First-principles data

[DFT-r2SCAN] monoclinic K6HF5 (C2/m, #12): m*_DOS (electrons) = 1.9 m_0, effective density of states for electrons at T = 300 K = 6.4e+19 per cm³, E_CB2 − E_CB1 = 1.25 eV, hole eff. mass = 24 m_0, hole DOS effective mass = 21 m_0, valence-band effective DOS at 300 K = 2.3e+21 per cm³
[DFT-r2SCAN] monoclinic magnesium aluminium oxide (Cm, #8): r2SCAN-calculated gap in the absence of spin-orbit effects = 5.47 eV
[r2SCAN+rVV10] K4In2S5 (P-1): mean atomic volume = 28.7 Å³ per atom
[DFT-r2SCAN] Ca2MnPd4As3 (P-4m2): mean atomic volume = 18.8 Å³ per atom
[r2SCAN+rVV10] rhombohedral Cs3La3US8 (R-3m, #166): m*_DOS (electrons) = 2.6 m_0, effective density of states for electrons at T = 300 K = 1e+20 per cm³, energy offset of the next same-spin conduction band = 0.21 eV, opposite-spin CB edge relative to the overall CB minimum = 0.65 eV, hole eff. mass = 3.2 m_0, hole DOS effective mass = 2.0 m_0
[DFT-r2SCAN] C15 UMn2: EFG Vzz (U) = 0.00 ×10²¹ V/m², EFG Vzz (Mn) = -5.04 ×10²¹ V/m², EFG asymmetry parameter η at the Mn site = 0.00, absolute value of eQV_zz/h at the manganese nucleus = 40.2 MHz, highest-frequency Mn NQR line = 12.1 MHz
[DFT-r2SCAN] monoclinic La3AlSn (C2/m, #12): plasma frequency ωp = 1.52 eV, Fermi-surface rms average of vF = 2.31 ×10⁵ m/s, figure of merit ρ0λ = 55.2 ×10⁻¹⁶ Ω m², smallest principal plasma frequency = 1.18 eV, ħω_p (max) = 1.89 eV, resistivity–mean free path product along the best axis = 40.1 ×10⁻¹⁶ Ω m²
[r2SCAN+rVV10] rhombohedral K4U3TiS8 (R-3m, #166): per-atom electron population of the occupied K(3p) states = 6.0, barycentre of the filled part of the K 3p band referenced to the Fermi energy = -15.15 eV, per-atom electron population of the occupied U(6d) states = 2.2, per-atom electron population of the occupied U(5f) states = 3.0, barycentre of the filled part of the U 5f band referenced to the Fermi energy = -0.95 eV, per-atom electron population of the occupied Ti(3d) states = 2.7